First-principles data

Q: What does DFT (PBE) give for a sheet of RuFeBr₆ (in-plane εxx = εyy = -1.6%)?
A: The net spin moment is 0.61 μ_B/atom.